{"formula": "ferroelectric orthorhombic HfO2", "case": "strontium dopant on a hafnium site next to hydrogen at an interstitial site (Sr_{Hf}–H_{i}), charge 0, spin 1/2, about C1 symmetry, nucleus: Hf with 7 O at 2.01 to 2.32 Å, 2.09 Å from the atom with the most spin", "xc": "DFT-HSE06", "remark": "this charge is never the stable one; the electron may be partly the host's own; the isotropic part lacks core polarization", "¹⁷⁷Hf A-tensor eigenvalue of smallest magnitude [MHz]": -23.3, "hafnium-177 hyperfine interaction tensor eigenvalue with the middle absolute value [MHz]": -24.0, "¹⁷⁷Hf HFC principal value Aii (greatest in magnitude) [MHz]": -26.5}